- tetragonal Al₃Rh (No. 136), neutral vacancy on the Rh sublattice (V_Rh), 32-atom cell: MS2 density of states within about 0.4 eV of the Fermi level 0.234 states/eV per atom
- rhombohedral La₈As₃Se₅ (No. 166), Te on the Se site (Te_Se) (site 1 of 3), 1 in 10: r2SCAN+rVV10+SOC density of states within about 0.4 eV of the Fermi level 0.471 states/eV per atom
- hexagonal Ga₂Pt₃Sr (No. 191): HSE06 elastic constant C44 62.53 GPa, Poisson's ratio (Hill average) 0.284, longitudinal speed of sound in a polycrystal 4.350 km/s, transverse speed of sound in a polycrystal 2.387 km/s, elastic Debye temperature 300.1 K
- SiSSe (C2/m), B substituting for Si, 1 in 12: rVV10 net spin moment of the cell 0.959 μB, largest spin moment on one atom 0.123 μB
- tetragonal FeNb₂B₂ (No. 127), neutral vacancy on the Nb sublattice (V_Nb), 30-atom cell, from the pure elements: PET-OMat-S (machine-learned potential) formation energy 4.29 eV
- Rb2Sb2SSe3 (P1), Br substituting for Se (site 2 of 3), 1 in 12: PBEsol theoretical gap between filled and empty levels 0.372 eV
- PdNi3 (R-3m), (11-20) surface, 6.4 Å film: HSE06 (remark: doubtful: it includes the strain energy of another functional's geometry) surface energy 1.48 J/m²
- Ti5Rh4Pt (P4/mmm), (110) surface, 6.1 Å film: HSE06 (remark: doubtful: it includes the strain energy of another functional's geometry) surface energy 2.03 J/m²
- orthorhombic VMoSe₄ (No. 51), Bi on the Se site (Bi_Se) (next to 1 Mo and 2 V), 1 in 16: PBEsol+DMFT largest lasting moment of a d shell in the paramagnet 0.787 μB, largest instantaneous moment of a d shell 1.992 μB
- rhombohedral Al₃Ag₂ (No. 166): HSE06 (remark: doubtful: it includes the strain energy of another functional's geometry) formation energy -0.04 eV per atom
- tetragonal ordered Hf₀.₈Zr₀.₂C (No. 87), (1 1 0) surface, 5.2 Å film: HSE06 density of states within about 0.2 eV of the Fermi level 0.067 states/eV per atom
- orthorhombic Sn₂InAg₇Au₂ (No. 38), neutral vacancy on the Sn sublattice (V_Sn) (next to 6 Ag, 2 In and 4 Sn), 36-atom cell, from the pure elements: vdW-DF (remark: doubtful: it includes the strain energy of another functional's geometry) formation energy -1.74 eV
- monoclinic ordered HfS₀.₂Se₁.₈ (No. 8), two-dimensional crystal, 2 layers: vdW-DF electron affinity 4.96 eV
- InGa4PN3Sb (Cm): PET-OMat-S (machine-learned potential) volume 17.1 Å³ per atom
- monoclinic In₄NAs₃ (No. 4): HSE12 theoretical gap between filled and empty levels 0.040 eV
- monoclinic AuPd₅ (No. 12), (0 1 0) surface, 4.1 Å film: r²SCAN work function 4.48 eV
- delta-Sb2Te, antimony-site lutetium (site 1 of 3), 1 in 24: optB88-vdW density of states within about 0.4 eV of the Fermi level 0.256 states/eV per atom
- trigonal ordered In₀.₇₅Ga₀.₂₅Se (No. 156), Hg on the Ga site (Hg_Ga), 1 in 4: r2SCAN+D3(BJ) substitution energy 1.11 eV
- InAlSe3 (Cmc21), neutral Se-on-Al antisite, 30-atom cell, from the pure elements: N12 (remark: doubtful: it includes the strain energy of another functional's geometry) formation energy 3.06 eV
- monoclinic Ga₃In₃As₂Sb₄ (No. 8), neutral In on the Sb site (In_Sb) (next to 4 In), 36-atom cell, from the pure elements: optPBE-vdW (remark: doubtful: it includes the strain energy of another functional's geometry) formation energy 1.10 eV
- tetragonal Ga₄Pt₃IrSr₂ (No. 115), neutral Ga on the Pt site (Ga_Pt) (4-fold site), 30-atom cell, from the pure elements: PET-OMAD-S (machine-learned potential) formation energy 1.53 eV
- tetragonal Ti₂HfN₃ (No. 129): HSE06 density of states within about 0.4 eV of the Fermi level 0.311 states/eV per atom
- monoclinic GaIn₃As₃Sb (No. 6): HSE06 theoretical gap between filled and empty levels 0.000 eV
- monoclinic USb₂O₆ (No. 12), two-dimensional crystal, 1 layer: HSE06+D3(BJ) theoretical band gap 3.79 eV
- Ti4Zn2Al3Ga3 (Cm): PET-OMAD-S (machine-learned potential) transverse speed of sound in a polycrystal 3.592 km/s, elastic Debye temperature 479.1 K
- orthorhombic AlRu₄Ti₃ (No. 47): HSE06 density of states within about 0.4 eV of the Fermi level 0.291 states/eV per atom
- tetragonal InCe₂Ge₂ (No. 127): r²SCAN magnetic moment 0.38 μB per atom
- PbFCl-type CeOCl (P4/nmm), (100) surface, 4.0 Å film: HSE03 magnetic moment 0.33 μB per atom
- AuInTe2, neutral Te-on-In antisite in a sheet, 32-atom cell: HSE06 electron affinity 4.20 eV
- U2Ru2Sn (P4/mbm): HSE06 density of states within about 0.2 eV of the Fermi level 0.345 states/eV per atom
- orthorhombic V₅Ge (No. 65): r2SCAN-L density of states within about 0.2 eV of the Fermi level 0.896 states/eV per atom
- zinc-blende CdS (F-43m), Si substituting for Cd, 1 in 16: PET-OMat-S+D3(BJ) (machine-learned potential) substitution energy 2.14 eV